Calculated properties

We ran r²SCAN+rVV10 on WReTe2 [P-6] and found that its highest plasma frequency is 1.77 eV and its ratio of the highest to the middle plasma frequency is 4.6.
When K2Dy4Cu4S9 [C2/m] is calculated with hybrid DFT (HSE06) (remark: 4f levels left out), the computed band gap is 1.8 eV.